Within detailed balance with unit sticking on optB88-vdW//rev-vdW-DF2, tmeda adsorbed on Al-terminated NiAl(100) (tmeda: tetramethylethylenediamine) (remark: the same calculation in rev-vdW-DF2 missed its lab check on binding energies) is found to have a log10 of the desorption rate constant in s⁻¹ (200 °C) of 1.0, a log10 of the desorption rate constant in s⁻¹ (300 °C) of 4.1 and a log10 of the desorption rate constant in s⁻¹ (400 °C) of 6.3.